## OsCp2 adsorbed on α-cristobalite SiO2(101) with 4.9 single silanols per nm², non-dissociative adsorption, θ = 0.61 nm⁻²
rev-vdW-DF2//r2SCAN+rVV10 results
remark: the same calculation in r2SCAN+rVV10 missed its lab check
energy of adsorption, negative when adsorption is favorable: -0.72 eV

## N2O adsorbed on hydroxylated bixbyite In2O3(111), with 3.4 bridging OH per nm², coverage 0.56 per nm², intact
rev-vdW-DF2//r2SCAN+rVV10 results
remark: not checked against measurements
energy of adsorption, negative when adsorption is favorable: -0.29 eV

## SiMe3Cl adsorbed on bare β-Si3N4(0001), non-dissociative adsorption, θ = 0.67 nm⁻²
RPBE-D3//r2SCAN+rVV10 results
remark: not checked against measurements; the surface is metastable, as it has a lower form; at best metastable, as a reacted form is lower in r2SCAN+rVV10
energy of adsorption, negative when adsorption is favorable: -1.03 eV

## ZrCp2Me2 adsorbed on hydroxylated α-Al2O3(0001), with 15.3 bridging OH per nm², non-dissociative adsorption, θ = 0.73 nm⁻²
RPBE-D3//r2SCAN+rVV10 results
remark: not checked against measurements
energy of adsorption, negative when adsorption is favorable: -0.91 eV

## Ta(NMe2)5 adsorbed on bare MgO(100), non-dissociative adsorption, θ = 0.71 nm⁻²
r2SCAN+rVV10 results
remark: not checked against measurements
energy of adsorption, negative when adsorption is favorable: -0.94 eV

## NH3(ads) on F-precovered Ir(111) with an F areal density of 13.6 × 10^14 cm⁻², supercell area of 1.03 nm²
optB88-vdW//rev-vdW-DF2 results
remark: the same calculation in rev-vdW-DF2 missed its lab check on clean surfaces
E_ad (negative = bound): -3.07 eV
shift in adsorption energy vs. the clean surface (positive if weaker): -1.80 eV

## Al(CH3CH(CH2)CH3)2F/NiAl(110) (Al/Ni termination)
r2SCAN+rVV10//rev-vdW-DF2 results
remark: the same calculation in rev-vdW-DF2 missed its lab check
E_ad (negative = bound): -1.92 eV
E_f (vs. Al(s), CH4(g), HF(g), H2(g)): 2.50 eV

## IrI3 on the Si-terminated IrSi(011) surface (axes b < a < c)
RPBE//rev-vdW-DF2 results
remark: the same calculation in rev-vdW-DF2 missed its lab check
E_ad (negative = bound): -3.52 eV
formation energy referenced to solid Ir and gas-phase HI and H2: -1.99 eV

## PhSH adsorbed on Si(100)-(2×1), with one H on each dimer atom, non-dissociative adsorption, θ = 0.85 nm⁻²
RPBE-D3//r2SCAN+rVV10 results
remark: not checked against measurements
energy of adsorption, negative when adsorption is favorable: -0.40 eV

## MoOF2 adsorbate on Mo(111)
optB88-vdW//rev-vdW-DF2 results
remark: the same calculation in rev-vdW-DF2 missed its lab check
E_ad (negative = bound): -5.95 eV
E_f (vs. Mo(s), HF(g), H2O(g), H2(g)): -4.87 eV

## BuNH2 adsorbed on W(110), with half a layer of O in threefold hollows (2×1), coverage 0.88 per nm², intact
rev-vdW-DF2 results
remark: not checked against measurements
energy of adsorption, negative when adsorption is favorable: -1.44 eV

## BF3 adsorbed on hydroxylated monoclinic HfO2(-111), with 2.3 terminal OH and 2.3 bridging OH per nm², coverage 0.76 per nm², intact
HSE06-D3//r2SCAN+rVV10 results
remark: not checked against measurements
energy of adsorption, negative when adsorption is favorable: -1.93 eV

## surface-bound SiCl3F on silicon-terminated Mo5Si3(110)
optB88-vdW//rev-vdW-DF2 results
remark: the same calculation in rev-vdW-DF2 missed its lab check
E_ad (negative = bound): -0.49 eV
formation energy relative to HF(g), SiH4(g), HCl(g) and H2(g): -4.26 eV

## HF adsorbed on monolayer MoS2 (freestanding), non-dissociative adsorption, θ = 0.72 nm⁻²
RPBE-D3//r2SCAN+rVV10 results
remark: not checked against measurements
energy of adsorption, negative when adsorption is favorable: -0.14 eV

## HfI4 adsorbed on a bare RuAl(110) slab, non-dissociative adsorption, θ = 1.00 nm⁻²
rev-vdW-DF2 results
remark: the same calculation in r2SCAN+rVV10 missed its lab check; partly dissociated, with a bond stretched by over 18%
energy of adsorption, negative when adsorption is favorable: -4.83 eV

## Mo(CO)6 adsorbed on hydroxylated hexagonal La2O3(0001), with 10.0 OH per nm², coverage 0.83 per nm², intact
ωB97M-V//r2SCAN+rVV10 results
remark: not checked against measurements; one of several forms of this termination; the surface is metastable, as it has a lower form; a bond of the surface opens
energy of adsorption, negative when adsorption is favorable: -1.02 eV

## MoF6 on a Ge(100)-(2×1) slab whose dimer atoms each carry one Cl, non-dissociative adsorption, θ = 0.78 nm⁻²
r2SCAN+rVV10 in VASP results
remark: not checked against measurements; the gap nearly closes, so it's sensitive to the cell and method
energy of adsorption, negative when adsorption is favorable: -0.31 eV

## HfCp(NMe2)3 adsorbed on diamond(100)-(2×1), with one H on each dimer atom, non-dissociative adsorption, θ = 0.99 nm⁻²
r2SCAN+rVV10 results
remark: not checked against measurements
energy of adsorption, negative when adsorption is favorable: -0.78 eV

## MoCl4 adsorbed on the Si-terminated (10-11) surface of hexagonal MoSi2
r2SCAN+rVV10//rev-vdW-DF2 results
remark: the same calculation in rev-vdW-DF2 missed its lab check; the surface itself rearranges; some starts fell apart, so it may be short-lived
E_ad (negative = bound): -2.47 eV
formation energy referenced to solid Mo and gas-phase HCl and H2: -3.30 eV

## WF6 adsorbed on Si-terminated tetragonal WSi2(112)
RPBE//rev-vdW-DF2 results
remark: the same calculation in rev-vdW-DF2 missed its lab check
E_ad (negative = bound): -0.26 eV
formation energy referenced to solid W and gas-phase HF and H2: -2.75 eV

## ZrCl4 adsorbed on a bare InP(110) slab, non-dissociative adsorption, θ = 0.68 nm⁻²
ωB97M-V//r2SCAN+rVV10 results
remark: the same calculation in r2SCAN+rVV10 missed its lab check
energy of adsorption, negative when adsorption is favorable: -1.60 eV

## SiHCl3/RhSi(011) (MnP-type, Si-terminated, axes b < a < c)
RPBE//rev-vdW-DF2 results
remark: the same calculation in rev-vdW-DF2 missed its lab check
E_ad (negative = bound): 0.23 eV
E_form (ref. HCl(g), SiH4(g), H2(g)): -1.91 eV

## BuNH2 adsorbed on hydroxylated anatase TiO2(001), with 4.7 terminal OH per nm², non-dissociative adsorption, θ = 0.78 nm⁻²
RPBE-D3//r2SCAN+rVV10 results
remark: not checked against measurements; the real surface's reconstruction is left out; at best metastable, as a reacted form is lower in r2SCAN+rVV10
energy of adsorption, negative when adsorption is favorable: -1.14 eV

## SiF4 adsorbed on AlN(0001), with NH2 on three in four of the top Al atoms and NH3 on the rest, coverage 1.00 per nm², intact
ωB97M-V//r2SCAN+rVV10 results
remark: not checked against measurements; the slab has an unscreened polarization field
energy of adsorption, negative when adsorption is favorable: -0.36 eV